Computed values

r2SCAN meta-GGA gives the (10-10) facet of Ti10In3Sb3 (titanium indium antimonide) (P-62m, no. 189) a γ_surf of 1.49 J/m². r2SCAN meta-GGA predicts that the (100) surface of Ta2Au (P42/mnm) has a γ_surf of 2.45 J/m².